First-principles data

compound, space group, method, density of states within about 0.2 eV of the Fermi level [states/eV per atom], mean Fermi velocity [10⁵ m/s], spin polarisation near the Fermi level [%], largest spin moment on one atom [μB]
CoCu2, I4/mmm, DFT-r2SCAN, 0.666, 3.953, -59.44, 1.862